DFT results

indium monoarsenide (F-43m, No. 216), under negative hydrostatic pressure
functional: RPBE
remark: not checked against measurements
first-peak true stress of the perfect crystal under hydrostatic tensile loading: 6.39 GPa
mean linear strain ε<sub>eng</sub> at σ<sub>peak</sub>: 14 %